Q: What does HSE06 + transition-state theory with r2SCAN prefactors give for H_i in a-InGaZnO4 (quench rate 270 K/ps) (168-atom sample no. 2) (remark: a learned potential made the glass; the activation energy is too high, to judge by measurements)?
A: The log10 of the defect's diffusivity in cm²/s (at 200 °C, Fermi level at the conduction band minimum, with trapping at charge -1) is -17.3 and the log10 of the defect's diffusivity in cm²/s (at 400 °C, Fermi level at the conduction band minimum, with trapping at charge -1) is -12.5.

Q: What does r2SCAN + transition-state theory give for V_O defect in amorphous In-Ga-Zn oxide, In/Ga/Zn = 5/1/3 (168-atom sample no. 5) (remark: a learned potential made the glass; not checked against measurements)?
A: The log10 of the defect's diffusivity in cm²/s (at 100 °C, Fermi level at the conduction band minimum, with trapping at charge 0) is -20.2, the log10 of the defect's diffusivity in cm²/s (at 200 °C, Fermi level at the conduction band minimum, with trapping at charge 0) is -16.2, the log10 of the defect's diffusivity in cm²/s (at 300 °C, Fermi level at the conduction band minimum, with trapping at charge 0) is -13.6 and the log10 of the defect's diffusivity in cm²/s (at 400 °C, Fermi level at the conduction band minimum, with trapping at charge 0) is -11.8.